Formula, Space group, Case, Theory, Remark, Result
"substrate-free ZrO2 film 12 cation layers thick, cut parallel to the (210) plane of the antipolar Pbca crystal", -, "indices defined for lattice constants 10.1, 5.3, 5.1 Å, nothing adsorbed", r2SCAN+rVV10, not checked against measurements, average bond length in cation layer 1 from the surface (averaged over both surfaces) 2.076 angstrom; average bond length in cation layer 2 from the surface (averaged over both surfaces) 2.146 angstrom; average bond length in cation layer 3 from the surface (averaged over both surfaces) 2.146 angstrom; average bond length in cation layer 4 from the surface (averaged over both surfaces) 2.150 angstrom; average bond length in cation layer 5 from the surface (averaged over both surfaces) 2.151 angstrom; average bond length in cation layer 6 from the surface (averaged over both surfaces) 2.151 angstrom
"(Nb, N) co-substituted perovskite BaZrO3 (1 Nb on Zr sites and 1 N on O sites per 8 formula units)", -, "most stable configuration found, fully relaxed, P4 symmetry, pseudocubic a ≤ b ≤ c", DFT (PBEsol), not checked against measurements; includes local shifts around the defects, average a-axis polar displacement of zirconium atoms 0.000 angstrom; average b-axis polar displacement of zirconium atoms 0.000 angstrom; mean Zr polar displacement along the c axis 0.026 angstrom; P_ion (formal charges) 6.0 μC/cm²
amorphous InGaZnO4 surface model (OH coverage = 6.9 nm⁻²), -, "band of the O-H stretch of hydrogen-bonded OH bonded to Ga and In (one mode per cell) at the reacting site after the step O-H* + O-MoO2Cl* → (O)2MoO2* + HCl (earlier: MoO2Cl2 binds at O-H and loses Cl as HCl), in-plane cell area of 1.2 nm²", DFT (PBEsol), "such values missed their lab check in r2SCAN+rVV10; one small patch, and a learned potential made the glass; the product may have lower forms", band position (harmonic approximation) 3141 cm⁻¹
Pmc2₁ MgZnO2 with an W-for-Mg substitution level of 3.12% (6.6×10²⁰ cm⁻³), -, "ordered alloy, periodic array of neutral dopants, at the undoped r2SCAN lattice, site symmetry m", r2SCAN meta-GGA, "not checked against measurements; another form is close in energy, and other methods may prefer it", "SOC-induced change in EF − E_CBM (undoped host, rigid-band approximation, same electron concentration) 0.000 eV"
gas-phase abstraction reaction of Ta(CH3)3Cl2 with SiCl3 to give Ta(CH3)3Cl and SiCl4, -, -, PBE0-D3(BJ)//ωB97X-D3(BJ), the same calculation in ωB97M-V missed its lab check on transition metals' reaction enthalpies; strong spin-orbit coupling is left out, enthalpy change of the reaction at 298 K -26.3 kJ/mol
F absorbed interstitially below the stepped Rh(211) surface, -, "F areal density 1.4 nm⁻², energetically preferred site in the top 2.15 Å of the solid", rev-vdW-DF2, this method missed its lab check on pure metals; a host atom moved far off its site, "ΔE_abs = E(host + F) + ½ E(H2, gas) − E(host) − E(HF, gas) 3.68 eV; ΔE relative to on-surface F 4.22 eV"
Si2CN4, Aea2, "Be on C's site, with the pure elements as reservoirs", rev-vdW-DF2 with HSE06 band edges, not converged with the cell's size; not checked against measurements, midgap formation energy 1.94 eV; most stable charge state with the Fermi level at midgap -2 e
a regular Si-Si bond near the interface of SiO2 on Si0.5Ge0.5(001) strained to Si, -, "1.6 Å into the Si0.5Ge0.5 from interface 1, total charge 0, reaction: Si-Si + NH3 → Si-NH2 + H-Si", r2SCAN+rVV10, one path at one site in one model; an end point may not be fully relaxed; the start differs between HSE06 and r2SCAN; not checked against measurements, "ΔE‡ (forward) 2.41 eV; reaction energy, ΔE 0.71 eV"
zinc-blende Si0.5Ge0.5, "F-43m, #216", "vacancy–boron defect pair (V_{Si}–B_{Si}), ordered compound, not a random alloy, M_tot(q = 0) = 1 μB, M_tot(q = -1) = 2 μB", HISS, the spin is unsure; this method missed its lab check, (0/−1) thermodynamic transition level above the valence band edge 0.55 eV; (0/−1) thermodynamic transition level below the conduction band edge 0.80 eV
4H-SiC (P63mc) doped with 3.8×10²⁰ cm⁻³ N (0.781% of the Si sublattice), -, "neutral impurity under periodic boundary conditions, cubic-like (k) site surrounded by 4 C, site-symmetry group m (Cs), cell held at the undoped r2SCAN lattice, without spin-orbit coupling", LAK on r2SCAN geometries, "not checked against measurements; another form is close in energy, and other methods may prefer it", "doping-induced energy shift of the lowest VBM sublevel, minority spin -0.064 eV; spectral weight of the lowest minority-spin level formed by the splitting of the top of the valence band 33 %; doping-induced shift of the second-lowest level of the split valence band edge (minority spin) 0.003 eV; spectral weight of the second-lowest minority-spin level derived from the valence-band edge 49 %; doping-induced shift of the third-lowest split valence-band-edge level in the minority-spin channel 0.467 eV; spectral weight, third-lowest split VBM level, minority spin 13 %"
BN, F-43m, Pd on B's site, r2SCAN with HSE06 band edges, less sure for a partly filled d or f shell; a charge may not be stable; an unsure finite-size correction; the host's gap may be too narrow, (−2/−3) thermodynamic transition level above the valence band edge 5.64 eV; (−2/−3) thermodynamic transition level below the conduction band edge 0.15 eV
gaseous Cr(CO)4(CNMe), -, name: tetracarbonyl(methyl isocyanide)chromium, ωB97M-V//ωB97X-D3(BJ), -, C 2p character of the excess-electron orbital in the relaxed anion 43 %; Cr 3d character of the excess-electron orbital in the relaxed anion 29 %; O 2p character of the excess-electron orbital in the relaxed anion 13 %; N 2p character of the excess-electron orbital in the relaxed anion 5 %; residual weight of the relaxed anion's extra-electron orbital after projecting out the occupied free-atom shells 5 %; rms radius of the added electron's orbital at the anion equilibrium geometry 2.1 angstrom
anatase (TiO2), -, "magnesium dopant on a titanium site, total spin moment of 1 μB in the +1 charge state and 0 μB in the 0 charge state", r2SCAN meta-GGA, "the same atoms are lower as another defect; from an extrapolated curve; such barriers missed their lab check, and real ones can be far lower", electron capture barrier from Marcus theory (initial charge state +1) 0.49 eV
sphalerite-type CdTe, -, "copper dopant on a cadmium site, total spin moment of 1 μB in the 0 charge state and 0 μB in the -1 charge state", DD-r2SCAN, -, configuration coordinate displacement ΔQ for the 0/-1 transition 3.09 amu^½ Å; largest single-atom relaxation between charge states 0 and -1 0.08 angstrom
4-atom Sn cluster on the clean buckled-dimer Ge(100)-p(2×2) surface, -, "lowest-lying isomer found, unreacted with the support", r2SCAN+rVV10, this method missed its lab check; the flat form isn't level, Eb/n relative to isolated adatoms (positive = attractive) 0.38 eV; ΔE for detaching one adatom to infinite separation on the surface 0.38 eV; cluster binding energy per atom with respect to atoms in vacuum (> 0 if bound) 3.57 eV; splitting energy into 2-atom + 2-atom adsorbed clusters 0.16 eV
Ti3AlC(001)/monoclinic HfO2(001)/Ti3AlC(001), -, O atom (bonded to 3 Hf at 2.01 to 2.12 Å; 2.6 Å from the defect's centre; 3.5 Å into the monoclinic HfO2(001) from the electrode's outer plane) at interstitial O (1.9 Å into the monoclinic HfO2(001) from the electrode's outer plane) in a stack, r2SCAN meta-GGA, one small model of the interface; the stack's own moments are left out, oxygen net charge from Bader partitioning of the ground-state density -1.33 e; occupancy gain of the atom carrying the core hole (states within about ±1 eV of EF) 0.00
amorphous In-Ga-Zn oxide (In:Ga:Zn = 3:1:2), -, "O atom (bonded to 3 In and 1 Zn; 3.95 Å from the defect) at interstitial H (charge -1; as a hydroxyl; nearest metals Ga at 2.3 Å, In at 2.6 Å, In at 2.8 Å, In at 2.8 Å and Ga at 3.0 Å)", HSE06 on r2SCAN geometries, "such values missed their lab check; a learned potential made the glass; it may ionize in a larger cell; metals trap two of the electrons, and in HSE06 such forms are almost never as stable as charge +1", ¹⁷O C_Q -3.53 MHz
interstitial oxygen near the SiO2/Si(001) heterointerface, -, "0.1 Å into the amorphous SiO2 from interface 1, bonded to 2 Si at charge 0", r2SCAN meta-GGA, one site in one model; shallow levels aren't counted, defect charge stable across the Si bandgap 0.00 e
the fourth transition state in the aqueous oxidation of the Ge-Si bond of Ge(OH)3-SiH3 (a cluster model of SiGe) by H2O2 with HCl, -, "3 further explicit waters, etchant at 1 mol/L, its parts already together, multistep oxidation; at this point: Ge-O forms, O-O breaks and 2 H transfers", ωB97M-V/SMD//B3LYP-D4, -, IAO partial charge of the central Ge 1.02 e; partial charge on the leaving silicon from intrinsic atomic orbital analysis 1.02 e; bond order (Wiberg) of the nascent Ge–O bond 0.36
ZrO2 with the monoclinic P21/c structure and dual cation substitution by Ca (3.12%) and W (3.12%), -, "stress-free, Zr30CaWO64 SQS supercell, one configuration", HSE06 on r2SCAN+rVV10 geometries, not checked against measurements, energy above the polar orthorhombic phase (Pca2_1) -54.8 meV per formula unit
second intermediate in the aqueous cleavage of the Ge-O bond of Ge(OH)3-OSiH3 (a cluster model of SiGe's oxide) by water, -, "6 further explicit waters, in pure water, associative path; at this point: adduct", B3LYP-D4/C-PCM, -, Ge–O distance to the leaving group 1.896 angstrom
polar Pca2_1 Hf0.5Zr0.5O2(001) slab between the Ta faces of two TaN(111) electrodes shorted together, -, "8 cation planes thick, ordered alloy, rock-salt TaN strained to fit the film, abrupt single-domain model, polarization counted from cubic fluorite, with 1/2 O added and 1/2 H added for each outermost cation at its top interface, polarized away from the top interface", r2SCAN+rVV10, not checked against measurements, bulk value of the average out-of-plane cation–anion polar shift 0.29 angstrom
"Zn-doped GaAlAs2 (P-4m2, 3.12% of Ga sites substituted, 3.4×10²⁰ cm⁻³)", -, "atomically ordered alloy, neutral dopants on a regular lattice, r2SCAN cell of the dopant-free crystal, SOC off", r2SCAN meta-GGA, not checked against measurements, "hole Fermi energy Ev − EF of the undoped host at equal hole density in the rigid-band approximation 0.122 eV; electronic density of states at EF from the undoped band structure, held rigid with the same number of valence band holes 4.7e+21 per eV per cm³"
adsorbed CH3C(C)(O)O on Ir(100), -, -, rev-vdW-DF2, -, shortest C–Ir bond length between adsorbate and surface 1.93 angstrom; shortest O–Ir bond length between adsorbate and surface 1.97 angstrom; d_max(C-C) within the adsorbate 1.55 angstrom; carbon–hydrogen bond length in the adsorbate 1.10 angstrom; carbon–oxygen bond length in the adsorbate 1.41 angstrom
the reaction Al(CH3)Cl* → AlCl* + CH3* on Al/Cu-terminated η2-CuAl(001) (axes b < c < a), -, -, r2SCAN+rVV10//rev-vdW-DF2, the same calculation in rev-vdW-DF2 missed its lab check, "intrinsic activation energy of the surface step, from the adsorbed reactant 0.85 eV"
TiN, "Fm-3m, #225", "unsupported (100) film with a thickness of 1.06 nm, made, 5 layers of atoms, upper face decorated with ordered hydrogen adatoms at an areal density of 5.6 nm⁻²", PBEsol on rescaled r2SCAN geometries, not checked against measurements, "E_ads per H atom (vs. ½ H2, negative = exothermic, ZPE excluded) 0.58 eV"
"a 6-atom Pd cluster on W(110), with half a layer of O in threefold hollows (2×1)", -, unreacted with the surface, DFT (PBEsol), "the same calculation in r2SCAN+rVV10 missed its lab check; a larger cell may hold a lower, longer shape; the flat form isn't level", "total energy difference, heaped or upright configuration minus flat-lying configuration 1.21 eV"
free-standing (101) slab of tetragonal (P42/nmc) ZrO2 with 6 cation layers, -, "indexing cell: 3.6 × 3.6 × 5.2 Å, surfaces: bare, defects per 45 Å² cell: 1 Be_Zr and 1 V_O, dopant position: outermost cation layer", r2SCAN+rVV10, not checked against measurements, mean doping-induced bond-vector change in cation layer 1 from the dopant-side face 0.77 angstrom; mean doping-induced bond-vector change in cation layer 2 from the dopant-side face 0.23 angstrom; mean doping-induced bond-vector change in cation layer 3 from the dopant-side face 0.05 angstrom; mean doping-induced bond-vector change in cation layer 4 from the dopant-side face 0.02 angstrom; mean doping-induced bond-vector change in cation layer 5 from the dopant-side face 0.02 angstrom; mean doping-induced bond-vector change in cation layer 6 from the dopant-side face 0.05 angstrom
interstitial Ni in amorphous Si4O5N2, -, "net charge -1, Fermi energy at midgap, cell average over ground-state sites", DD-PBE0 on r2SCAN geometries, not checked against measurements; a learned potential made the glass, E_sol (ref. free Ni atom) -1.58 eV
bare wurtzite ZnO(10-10), -, "ordered monolayer of the carboxylic acid C12H24O3 (R-COOH → RCOO* + H*, R = 11-hydroxyundecyl, H* on a surface anion), 2.98 molecules/nm², 1 per cell", r2SCAN+rVV10 on rev-vdW-DF2 geometries, this kind of calculation missed its lab check; such changes were mostly too negative, "ΔΦ (vacuum level shift, no band bending) -0.65 eV"
α-cristobalite SiO2(101) terminated by 4.9 non-geminal single silanol groups per nm², -, "reaction O-H* + Fe(iPr-amd)2 → O-Fe(iPr-amd)* + HiPr-amd (first ligand exchange; iPr-amd = N,N'-diisopropylacetamidinato), A = 1.63 nm² per surface cell", r2SCAN+rVV10, -, "difference in zero-point energy between the transition state and the adsorbed state -0.02 eV; zero-point vibrational energy (ZPVE) correction to the TS energy, relative to the separated reactants -0.03 eV; ZPE correction to the adsorption energy of the unreacted adsorbed state -0.02 eV; difference in zero-point energy between the separated products and the separated reactants (products minus reactants) 0.03 eV"
As2Se3 (amorphous), -, "one He atom, saddle-point configuration at one amorphous cell's bottleneck, nearest atom 1.68 Å from the bottleneck center in the gas-free matrix, minimum penetrant–matrix distance He–As 2.70 Å", r2SCAN+rVV10, a learned potential made the glass; a lower path may be missing, net Bader charge of the helium atom -0.04 e; displacement of the most displaced atom of the amorphous host 1.05 angstrom; glass strain energy 0.30 eV